Calculated properties

Within r2SCAN+rVV10 on rescaled PBEsol geometries, adsorbed atomic Cl on the (0001) surface of Ru (space group P63/mmc) (unreconstructed, with the A step (close-packed, with a square microfacet), on the vicinal (01-19) surface with terraces 10.5 Å wide on average, between A and B steps in turn, one Cl per 8.1 Å of step, with Cl at the step, bonded to 2 Ru of the step's edge) (remark: not checked against measurements) is found to have an energy relative to the most stable terrace site of -0.28 eV.